## Ba4Au2AsP [P2/m, no. 10], neutral Cu interstitial (Cu_i), supercell size: 32 atoms
DD-RSH-CAM results
remark: doubtful: the cells may be in different spin or electronic states, so their differences needn't come from the stated change
calculated widest gap in the density of states around E_F: 0.767 eV

## Ga4Al4TeSe7 [P3m1, no. 156], neutral Se vacancy (VSe) (site 7 of 7), supercell size: 48 atoms
B3LYP results
calculated widest gap in the density of states around E_F: 1.242 eV
calculated E_LUMO − E_HOMO: 1.242 eV

## GeSe2 [I-42d]
LDA results
calculated widest gap in the density of states around E_F: 1.619 eV
calculated E_LUMO − E_HOMO: 1.619 eV
measured: GeSe2 (amorphous): optical gap = 2.2 eV (optical absorption)

## SrLa2ZrO6 [R3, no. 146], N incorporated on the O sublattice (NO) (next to 1 Zr), 16.7% N substitution
HSE06 results
calculated widest gap in the density of states around E_F: 2.512 eV
calculated E_LUMO − E_HOMO: 1.979 eV
total magnetization of the cell: 1 Bohr magnetons
largest on-site spin moment: 0.737 Bohr magnetons

## ordered GaTe0.375Se0.625 [Pm, no. 6], As incorporated on the Te sublattice (AsTe) (site 1 of 3), 1/6 substitution
HSE06+D3(BJ) results
calculated widest gap in the density of states around E_F: 1.219 eV
calculated E_LUMO − E_HOMO: 0.000 eV

## MgCd2HgTe4 [Pm, no. 6]
DD-r²SCANH results
calculated widest gap in the density of states around E_F: 1.489 eV
calculated E_LUMO − E_HOMO: 1.489 eV

## YScN2 [C2/m, no. 12]
r²SCAN+D3(BJ)-ATM results
calculated widest gap in the density of states around E_F: 0.465 eV
calculated E_LUMO − E_HOMO: 0.465 eV

## MgCd2S2Se [Cm, no. 8], neutral native S interstitial (S_i), supercell size: 36 atoms
r²SCAN+D3(BJ) results
calculated widest gap in the density of states around E_F: 1.611 eV
calculated E_LUMO − E_HOMO: 1.611 eV